First-principles data

HSE06 run on Cs3MnO3 (space group P1), neutral O vacancy (V_O) (site 3 of 3), periodic cell with 28 atoms finished: average outward movement of the atoms coordinating the defect site = 0.180 angstrom, maximum host-atom displacement Δr_max = 0.257 angstrom
r2SCAN run on Pb7S2Se3Te2 (space group P-1), neutral Pb vacancy (next to 1 S and 5 Se), 28-atom cell finished: average outward movement of the atoms coordinating the defect site = 0.099 angstrom, maximum host-atom displacement Δr_max = 0.225 angstrom
r2SCAN run on Li2InGaTe4 (space group I-4), neutral Ga-on-Li antisite defect (Ga_Li) (site 2 of 2), periodic cell with 40 atoms finished: average outward movement of the atoms coordinating the defect site = 0.226 angstrom, maximum host-atom displacement Δr_max = 0.227 angstrom
r2SCAN run on Y3Sc2In3N8 (space group C2/m), neutral Y vacancy (V_Y) (site 1 of 2), periodic cell with 32 atoms finished: average outward movement of the atoms coordinating the defect site = 0.120 angstrom, maximum host-atom displacement Δr_max = 0.158 angstrom